Relaxed structures from a DFT study of SiH2I2 adsorbed on Ni/Si-terminated NiSi(111) precovered with 1.9 dmap per nm²

They can include metastable forms and reference structures, such as a clean host or a free molecule. Learned potentials proposed many of the starting structures, and made any amorphous part.

A slab (C15H38I2N3Ni56O3Si65), relaxed in rev-vdW-DF2 with the first 68 atoms held:
182
Lattice="12.7812 0 0 -2.3901 12.0786 0 0 0 27.5" pbc="T T F"
Si 12.391 1.375 6
Si 5.402 4.395 6
Si 11.195 7.415 6
Si 4.207 10.434 6
Ni 7.761 0.351 6.214
Ni 0.773 3.371 6.214
Ni 6.566 6.391 6.214
Ni -0.422 9.41 6.214
Si 2.795 2.331 6.349
Si 8.588 5.351 6.349
Si 1.6 8.37 6.349
Si 7.393 11.39 6.349
Si 8.068 2.721 6.425
Si 1.08 5.741 6.425
Si 6.873 8.76 6.425
Si -0.115 11.78 6.425
Ni 10.09 1.681 6.56
Ni 3.102 4.701 6.56
Ni 8.895 7.721 6.56
Ni 1.907 10.74 6.56
Si 5.46 0.657 6.774
Si 11.253 3.677 6.774
Si 4.265 6.697 6.774
Si 10.058 9.716 6.774
Ni 4.741 2.824 7.511
Ni 10.534 5.844 7.511
Ni 3.546 8.863 7.511
Ni 9.339 11.883 7.511
Ni 1.213 1.257 7.78
Ni 7.007 4.277 7.78
Ni 0.018 7.296 7.78
Ni 5.811 10.316 7.78
Si 7.483 0.404 8.517
Si 0.494 3.424 8.517
Si 6.288 6.443 8.517
Si -0.701 9.463 8.517
Ni 8.646 2.4 8.731
Ni 1.658 5.42 8.731
Ni 7.451 8.439 8.731
Ni 0.463 11.459 8.731
Si 10.668 1.36 8.866
Si 3.16 1.75 8.942
Si 3.68 4.379 8.866
Si 8.953 4.77 8.942
Si 9.473 7.399 8.866
Si 1.965 7.789 8.942
Si 2.485 10.419 8.866
Si 7.758 10.809 8.942
Ni 5.182 0.71 9.077
Ni 10.975 3.73 9.077
Ni 3.987 6.749 9.077
Ni 9.78 9.769 9.077
Si 6.345 2.706 9.291
Si -0.643 5.725 9.291
Si 5.15 8.745 9.291
Si -1.838 11.765 9.291
Ni -0.167 1.853 10.028
Ni 5.627 4.873 10.028
Ni -1.362 7.892 10.028
Ni 4.432 10.912 10.028
Ni 9.087 0.286 10.296
Ni 2.099 3.305 10.296
Ni 7.892 6.325 10.296
Ni 0.903 9.345 10.296
Si 8.368 2.453 11.033
Si 1.38 5.472 11.033
Si 7.173 8.492 11.033
Si 0.185 11.512 11.033
Ni 8.334 10.483 11.195
Ni 3.731 1.446 11.251
Ni 9.523 4.466 11.263
Ni 2.54 7.496 11.259
Si 5.757 0.391 11.423
Si 11.537 3.382 11.435
Si 4.571 6.418 11.416
Si 9.833 6.834 11.443
Si 10.361 9.437 11.418
Si 2.835 9.88 11.425
Si 11.013 0.783 11.488
Si 4.036 3.814 11.479
Ni -0.94 5.742 11.55
Ni -2.134 11.788 11.541
Ni 6.046 2.74 11.563
Ni 4.866 8.792 11.563
Si 0.242 7.754 11.749
Si 1.442 1.713 11.755
Si 7.233 4.734 11.768
Si 6.048 10.795 11.767
Ni 6.533 6.944 12.576
Ni 7.627 0.89 12.725
Ni 0.624 3.944 12.735
Ni -0.564 10 12.748
Ni 9.937 2.319 12.898
Ni 2.955 5.373 12.858
Ni 8.76 8.373 12.851
Ni 1.792 11.425 12.882
Si 3.42 1.407 13.632
Si 9.194 4.375 13.645
Si 2.151 7.403 13.618
Ni 3.329 9.451 13.593
Si 8.012 10.437 13.555
Ni 11.541 0.432 13.693
Ni 4.564 3.5 13.725
Ni 10.354 6.473 13.658
Si -1.565 11.671 13.843
Ni 1.085 1.756 13.937
Si 6.603 2.538 13.879
Si -0.385 5.598 13.851
Ni -0.136 7.78 13.928
Si 5.27 8.39 13.901
Ni 5.678 10.631 13.935
Ni 6.87 4.751 13.964
Si 4.921 5.895 13.967
Si 10.628 8.79 14.057
Si 11.791 2.72 14.159
Si 1.185 9.656 14.24
Si 3.674 11.699 14.184
Si 9.325 0.495 14.333
Si 2.357 3.633 14.263
Si 8.184 6.619 14.257
O 10.416 9.431 15.633
O 11.612 3.141 15.81
H 8.359 9.353 15.77
O 3.389 11.981 15.842
H 2.408 6.116 16.122
H 0.545 2.059 16.212
H 3.127 9.079 16.163
N 2.219 4.018 16.334
H 0.336 4.965 16.344
N 1.202 9.902 16.329
H 1.056 12.01 16.252
H 3.948 5.239 16.359
N 8.158 6.876 16.358
C 9.253 9.191 16.412
H -0.505 11.138 16.428
H 9.321 5.109 16.532
H 6.055 6.715 16.463
H 6.671 8.39 16.464
H 5.289 10.058 16.464
H 3.982 2.895 16.631
H 7.55 4.864 16.555
H 10.202 7.255 16.596
H -0.575 8.767 16.558
C -0.069 2.865 16.679
C 2.895 5.297 16.669
H 0.945 7.821 16.654
C 0.547 11.17 16.742
H 2.475 1.961 16.811
C 6.847 7.377 16.843
C 2.614 9.801 16.822
C 0.812 4.114 16.857
C 8.367 5.51 16.903
C 9.256 7.732 16.899
C 0.455 8.763 16.932
C 3.446 11.083 16.946
C 2.956 2.924 17.023
H 9.234 11.222 17.114
I 8.432 2.048 17.153
C 4.858 10.617 17.309
C 9.219 10.209 17.542
H 5.518 11.464 17.523
H 2.839 5.467 17.758
H 2.576 9.373 17.84
H 0.602 11.276 17.84
H 3.041 11.668 17.794
H 11.556 1.466 17.853
H 0.902 4.366 17.931
H 6.839 7.375 17.947
C 12.177 2.358 18.01
H 8.373 5.552 18.005
H 9.178 7.686 18.002
H 0.462 8.878 18.031
H 2.966 3.117 18.11
H 8.303 10.094 18.143
H 4.826 9.963 18.197
H 10.091 10.088 18.207
H 5.379 1.783 18.259
H 11.555 3.127 18.496
H 0.227 2.1 18.685
Si 6.654 2.234 18.884
I 6.036 4.439 19.922
H 6.978 1.332 20.028
